Calculated properties

CrAl3 in P63/mmc, (0001) surface, 4.5 Å film
functional: HSE06 hybrid DFT
magnetic moment: 1.0 Bohr magnetons per atom

InGa2 in Fd-3m, Sn substituting for Ga, 1 in 16
functional: vdW-DF3-opt2
remark: doubtful
density of states within about 0.4 eV of the Fermi energy: 0.436 states/eV per atom